First-principles data

## hexagonal Fr2KSb (P6_3/mmc, no. 194)
r2SCAN+rVV10 results
mean atomic volume: 51.4 Å^3/atom

## Sn2Ge2Sb5 (R-3m)
r2SCAN+rVV10 results
mean atomic volume: 29.9 Å^3/atom